DFT results

Task: estimate the LMBJ result for AuCu3S2 (R32) (uniaxially strained by +1.5% along [0001]).
Answer: calculated minimum direct band gap 1.698 eV

Task: estimate the BLYP result for HLiTe (Pmc21) (+2.25% equibiaxial strain in (100), other strain components zero).
Answer: calculated minimum direct band gap 2.006 eV